Calculated properties

At the r2SCAN+rVV10 level, Ti-site-substituted SrTiO3 in the perovskite structure (4 Sn per 8 f.u.) (one quasi-random cell, stress-free, space group Cc, pseudocubic axes a ≤ b ≤ c) (remark: this method missed its lab check; the cell is polar, so this may be a frozen ferroelectric's response; omits the quantum motion that keeps real SrTiO3 non-polar) shows a soft-mode frequency along a of 35 cm-1, a soft-mode frequency along b of 233 cm-1, a soft-mode frequency along c of 233 cm-1, a soft-mode share of the ionic permittivity along a of 0.15, a soft-mode share of the ionic permittivity along b of 0.10 and a soft-mode share of the ionic permittivity along c of 0.10.
According to DLPNO-CCSD(T)/CBS//B3LYP-D4 plus ωB97M-V/SMD solvation, the aqueous cleavage of the Ge-Si bond of GeH2(OH)-SiH3 (a cluster model of SiGe) by F⁻ (3 further explicit waters, etchant at 1 mol/L, associative path) (remark: this method missed its lab check; ωB97M-V's barriers for Ge and SiGe are far above those from measured etch rates) has a Gibbs energy barrier at 25 °C (largest rise from the reactants or any minimum reached first) of 157.5 kJ/mol and a log10 of the Eyring rate per bond in s⁻¹ (25 °C, 1 mol/L of etchant) of -14.8.
At the HSE06 on r2SCAN geometries level, a Ga atom (bonded to 4 O; 3.72 Å from the defect) at an O vacancy (charge +2; the missing O was bonded to 2 In, 1 Ga and 1 Zn; nearest metals Ga at 2.0 Å, In at 2.1 Å, In at 2.5 Å, Zn at 2.6 Å and Zn at 3.2 Å) in amorphous oxide with a metal composition of In:Ga:Zn = 4:2:3 (remark: such values missed their lab check; a learned potential made the glass) shows a quadrupole coupling C_Q of ⁷¹Ga of 9.5 MHz.
According to HSE06 (partly with r2SCAN force constants) + T-matrix and Boltzmann transport, a Sc dopant on a Si site (ScSi) in beta-Si3N4 (charge -1, no free-carrier scattering, 1e20 defects/cm³, averaged over directions) (remark: the same calculation in r2SCAN missed its lab check on dopants that give free carriers; the defect's scattering is probably a little low; this method makes the pure crystal's conductivity far too high) has an added thermal resistivity at 300 K of 7.4 m K/kW.